First-principles data

compound; symmetry; case; method; defect formation energy without geometry optimisation [eV]; change in net magnetic moment [Bohr magnetons]
Zn3Cu9Ca2; C222; neutral V(Cu) defect, Wyck. 8l, x/a = 0.25, y/b = 0.06, z/c = 0.75, Cu-rich chemical potential limit; r2SCAN meta-GGA; 0.68; 0.0